{"formula": "HgInTeCl3", "sg": "P21/m", "xc": "derived from perturbation theory for the dielectric response (r2SCAN)", "Δn (in-plane)": 0.088}